Calculated properties

According to r2SCAN meta-GGA, orthorhombic ordered In0.5Al0.5P (Pmc21) has an enthalpy of formation of -0.55 eV per atom.

According to r2SCAN meta-GGA, Ca3Y2Ge5 (Cmcm) has a decomposition energy (negative if stable) of 8 meV per atom and a Fermi-level density of states of 0.30 per eV per atom.

According to r2SCAN+rVV10, hexagonal silver monochloride (P63/mmc) has a net magnetic moment μ of 0.00 μB per atom.

At the r2SCAN meta-GGA level, a neutral Se vacancy in orthorhombic As1 Cs3 Se3 W1 (Pnma) shows a M_tot(with vacancy) − M_tot(pristine) of 0.00 μB.

According to r2SCAN meta-GGA, RaSm63 (Fm-3m) has a calculated density of 7.34 g/cm^3 and a Fermi-level density of states of 1.26 per eV per atom.

According to r2SCAN+rVV10, orthorhombic S1 Zr2 (Pnma) has a calculated density of 6.44 g/cm^3, a decomposition energy (negative if stable) of 33 meV per atom, an E_coh of 6.27 eV per atom and a Fermi-level density of states of 0.58 per eV per atom.

According to r2SCAN meta-GGA, hexagonal C4 Pb3 Zr6 (P-6m2) has a bulk modulus B0 of 112 GPa.

According to r2SCAN+U, rhombohedral O6 Tc1 V3 (R3) has a shear modulus G of 85 GPa and a Young's modulus of elasticity of 223 GPa.